Computed values

compound  symmetry  theory  density [g/cm³]
Fe<sub>2</sub>NaOF<sub>5</sub>  No. 26  r2SCAN+U  3.69